* Pd5AgP (space group P4/mmm): r2SCAN + Boltzmann transport (remark: this method missed its lab check) a-axis phonon-limited resistivity at 373 K 11.4 μΩ-cm, c-axis phonon-limited resistivity at 373 K 13.7 μΩ-cm, direction-averaged phonon-limited resistivity at 373 K 12.1 μΩ-cm
* CaAg (space group Cmcm): r2SCAN + Boltzmann transport (remark: this method missed its lab check) a-axis phonon-limited resistivity at 373 K 18.8 μΩ-cm, b-axis phonon-limited resistivity at 373 K 16.9 μΩ-cm, c-axis phonon-limited resistivity at 373 K 9.30 μΩ-cm, direction-averaged phonon-limited resistivity at 373 K 13.6 μΩ-cm
* hexagonal close-packed Re: RPBE + Boltzmann transport (remark: the phonons aren't converged; the lattice has imaginary phonons at 295 K in one or more functionals) a-axis phonon-limited resistivity at 373 K 21.5 μΩ-cm, c-axis phonon-limited resistivity at 373 K 15.0 μΩ-cm, direction-averaged phonon-limited resistivity at 373 K 18.8 μΩ-cm
* alpha-WC: RPBE + Boltzmann transport (remark: the same calculation in r2SCAN missed its lab check) a-axis phonon-limited resistivity at 373 K 18.9 μΩ-cm, c-axis phonon-limited resistivity at 373 K 18.5 μΩ-cm, direction-averaged phonon-limited resistivity at 373 K 18.8 μΩ-cm
* LuPd2Si2 (space group I4/mmm): r2SCAN + Boltzmann transport (remark: this method missed its lab check) a-axis phonon-limited resistivity at 373 K 28.8 μΩ-cm, c-axis phonon-limited resistivity at 373 K 12.1 μΩ-cm, direction-averaged phonon-limited resistivity at 373 K 19.7 μΩ-cm
* SrNi3Ge2 (space group P63/mmc): RPBE + Boltzmann transport (remark: the same calculation in r2SCAN missed its lab check) a-axis phonon-limited resistivity at 373 K 12.9 μΩ-cm, c-axis phonon-limited resistivity at 373 K 259 μΩ-cm, direction-averaged phonon-limited resistivity at 373 K 18.9 μΩ-cm
* 6R-CaSi2: RPBE + Boltzmann transport (remark: the same calculation in r2SCAN missed its lab check) a-axis phonon-limited resistivity at 373 K 38.9 μΩ-cm, c-axis phonon-limited resistivity at 373 K 38.7 μΩ-cm, direction-averaged phonon-limited resistivity at 373 K 38.9 μΩ-cm
* BaAg5 (space group P6/mmm): r2SCAN+SOC + Boltzmann transport (remark: the same calculation in r2SCAN missed its lab check) a-axis phonon-limited resistivity at 373 K 47.9 μΩ-cm, c-axis phonon-limited resistivity at 373 K 15.6 μΩ-cm, direction-averaged phonon-limited resistivity at 373 K 28.3 μΩ-cm
* LuNi2Ge2 (space group I4/mmm): RPBE + Boltzmann transport (remark: the same calculation in r2SCAN missed its lab check) a-axis phonon-limited resistivity at 373 K 42.4 μΩ-cm, c-axis phonon-limited resistivity at 373 K 21.5 μΩ-cm, direction-averaged phonon-limited resistivity at 373 K 32.0 μΩ-cm
* hexagonal VB2: r2SCAN + Boltzmann transport (remark: this method missed its lab check) a-axis phonon-limited resistivity at 373 K 12.7 μΩ-cm, c-axis phonon-limited resistivity at 373 K 8.95 μΩ-cm, direction-averaged phonon-limited resistivity at 373 K 11.1 μΩ-cm
* LuRh3B2 (space group P6/mmm): RPBE + Boltzmann transport (remark: the same calculation in r2SCAN missed its lab check; the mean free path is too short for Boltzmann transport to be reliable) a-axis phonon-limited resistivity at 373 K 121 μΩ-cm, c-axis phonon-limited resistivity at 373 K 21.2 μΩ-cm, direction-averaged phonon-limited resistivity at 373 K 47.2 μΩ-cm
* ScGe2 (space group Cmcm): r2SCAN + Boltzmann transport (remark: this method missed its lab check) a-axis phonon-limited resistivity at 373 K 24.7 μΩ-cm, b-axis phonon-limited resistivity at 373 K 40.8 μΩ-cm, c-axis phonon-limited resistivity at 373 K 17.2 μΩ-cm, direction-averaged phonon-limited resistivity at 373 K 24.4 μΩ-cm
* theta-TaN: r2SCAN + Boltzmann transport (remark: this method missed its lab check) a-axis phonon-limited resistivity at 373 K 37.8 μΩ-cm, c-axis phonon-limited resistivity at 373 K 64.4 μΩ-cm, direction-averaged phonon-limited resistivity at 373 K 43.8 μΩ-cm
* hcp Zn (space group P63/mmc): r2SCAN + Boltzmann transport a-axis phonon-limited resistivity at 373 K 8.40 μΩ-cm, c-axis phonon-limited resistivity at 373 K 10.7 μΩ-cm, direction-averaged phonon-limited resistivity at 373 K 9.05 μΩ-cm
* SrPd5 (space group P6/mmm): PBEsol + Boltzmann transport (remark: the same calculation in r2SCAN missed its lab check) a-axis phonon-limited resistivity at 373 K 25.4 μΩ-cm, c-axis phonon-limited resistivity at 373 K 19.1 μΩ-cm, direction-averaged phonon-limited resistivity at 373 K 22.9 μΩ-cm
* Al4Ca (space group I4/mmm): PBEsol + Boltzmann transport (remark: the same calculation in r2SCAN missed its lab check) a-axis phonon-limited resistivity at 373 K 23.4 μΩ-cm, c-axis phonon-limited resistivity at 373 K 49.6 μΩ-cm, direction-averaged phonon-limited resistivity at 373 K 28.4 μΩ-cm
* Rh2Si (space group Pnma): r2SCAN+SOC + Boltzmann transport (remark: the same calculation in r2SCAN missed its lab check; the mean free path is too short for Boltzmann transport to be reliable) a-axis phonon-limited resistivity at 373 K 83.3 μΩ-cm, b-axis phonon-limited resistivity at 373 K 89.3 μΩ-cm, c-axis phonon-limited resistivity at 373 K 63.4 μΩ-cm, direction-averaged phonon-limited resistivity at 373 K 77.0 μΩ-cm
* ZrSi2 (space group Cmcm): PBEsol + Boltzmann transport (remark: the same calculation in r2SCAN missed its lab check) a-axis phonon-limited resistivity at 373 K 17.9 μΩ-cm, b-axis phonon-limited resistivity at 373 K 41.3 μΩ-cm, c-axis phonon-limited resistivity at 373 K 15.1 μΩ-cm, direction-averaged phonon-limited resistivity at 373 K 20.5 μΩ-cm
* MgAlSi (space group Pnma): RPBE + Boltzmann transport (remark: the same calculation in r2SCAN missed its lab check) a-axis phonon-limited resistivity at 373 K 41.3 μΩ-cm, b-axis phonon-limited resistivity at 373 K 11.1 μΩ-cm, c-axis phonon-limited resistivity at 373 K 14.6 μΩ-cm, direction-averaged phonon-limited resistivity at 373 K 16.4 μΩ-cm
* LaCu2 (space group P6/mmm): r2SCAN + Boltzmann transport (remark: this method missed its lab check) a-axis phonon-limited resistivity at 373 K 21.0 μΩ-cm, c-axis phonon-limited resistivity at 373 K 35.4 μΩ-cm, direction-averaged phonon-limited resistivity at 373 K 24.3 μΩ-cm
* Ni2Si (space group Pnma): PBEsol + Boltzmann transport (remark: the same calculation in r2SCAN missed its lab check) a-axis phonon-limited resistivity at 373 K 22.3 μΩ-cm, b-axis phonon-limited resistivity at 373 K 20.0 μΩ-cm, c-axis phonon-limited resistivity at 373 K 24.2 μΩ-cm, direction-averaged phonon-limited resistivity at 373 K 22.0 μΩ-cm
* Li5Ni3N3 (space group P-62m): PBEsol + Boltzmann transport (remark: the same calculation in r2SCAN missed its lab check) a-axis phonon-limited resistivity at 373 K 73.8 μΩ-cm, c-axis phonon-limited resistivity at 373 K 1.49 μΩ-cm, direction-averaged phonon-limited resistivity at 373 K 4.31 μΩ-cm
* ZrIr (space group Cmcm): r2SCAN+SOC + Boltzmann transport (remark: the same calculation in r2SCAN missed its lab check) a-axis phonon-limited resistivity at 373 K 10.9 μΩ-cm, b-axis phonon-limited resistivity at 373 K 70.9 μΩ-cm, c-axis phonon-limited resistivity at 373 K 23.7 μΩ-cm, direction-averaged phonon-limited resistivity at 373 K 20.2 μΩ-cm
* LuNi2Si2 (space group I4/mmm): PBEsol + Boltzmann transport (remark: the same calculation in r2SCAN missed its lab check) a-axis phonon-limited resistivity at 373 K 25.3 μΩ-cm, c-axis phonon-limited resistivity at 373 K 14.2 μΩ-cm, direction-averaged phonon-limited resistivity at 373 K 20.1 μΩ-cm
* LaPd2Si2 (space group I4/mmm): r2SCAN+SOC + Boltzmann transport (remark: the same calculation in r2SCAN missed its lab check) a-axis phonon-limited resistivity at 373 K 33.1 μΩ-cm, c-axis phonon-limited resistivity at 373 K 14.0 μΩ-cm, direction-averaged phonon-limited resistivity at 373 K 22.8 μΩ-cm
* gamma′-Cu3Al, in the setting with a < b: RPBE + Boltzmann transport (remark: the same calculation in r2SCAN missed its lab check) a-axis phonon-limited resistivity at 373 K 5.04 μΩ-cm, b-axis phonon-limited resistivity at 373 K 7.25 μΩ-cm, c-axis phonon-limited resistivity at 373 K 7.27 μΩ-cm, direction-averaged phonon-limited resistivity at 373 K 6.33 μΩ-cm
* FeB-type TiSi: r2SCAN + Boltzmann transport (remark: this method missed its lab check) a-axis phonon-limited resistivity at 373 K 28.2 μΩ-cm, b-axis phonon-limited resistivity at 373 K 27.1 μΩ-cm, c-axis phonon-limited resistivity at 373 K 27.3 μΩ-cm, direction-averaged phonon-limited resistivity at 373 K 27.5 μΩ-cm
* MgZn2-type ScRu2: r2SCAN + Boltzmann transport (remark: this method missed its lab check; the mean free path is too short for Boltzmann transport to be reliable) a-axis phonon-limited resistivity at 373 K 95.1 μΩ-cm, c-axis phonon-limited resistivity at 373 K 57.7 μΩ-cm, direction-averaged phonon-limited resistivity at 373 K 78.2 μΩ-cm
* 4H-Ag (space group P63/mmc): RPBE + Boltzmann transport a-axis phonon-limited resistivity at 373 K 3.00 μΩ-cm, c-axis phonon-limited resistivity at 373 K 2.92 μΩ-cm, direction-averaged phonon-limited resistivity at 373 K 2.97 μΩ-cm
* SrCu2Ga (space group R-3m): r2SCAN + Boltzmann transport (remark: this method missed its lab check) a-axis phonon-limited resistivity at 373 K 12.5 μΩ-cm, c-axis phonon-limited resistivity at 373 K 120 μΩ-cm, direction-averaged phonon-limited resistivity at 373 K 17.8 μΩ-cm
* C54 TiSi2 (space group Fddd), with a the shortest axis and c the longest: RPBE + Boltzmann transport (remark: the same calculation in r2SCAN missed its lab check) a-axis phonon-limited resistivity at 373 K 14.9 μΩ-cm, b-axis phonon-limited resistivity at 373 K 16.7 μΩ-cm, c-axis phonon-limited resistivity at 373 K 17.0 μΩ-cm, direction-averaged phonon-limited resistivity at 373 K 16.2 μΩ-cm
* Ca2MgPt2 (space group Immm): PBEsol + Boltzmann transport (remark: the same calculation in r2SCAN missed its lab check) a-axis phonon-limited resistivity at 373 K 9.94 μΩ-cm, b-axis phonon-limited resistivity at 373 K 10.4 μΩ-cm, c-axis phonon-limited resistivity at 373 K 15.2 μΩ-cm, direction-averaged phonon-limited resistivity at 373 K 11.4 μΩ-cm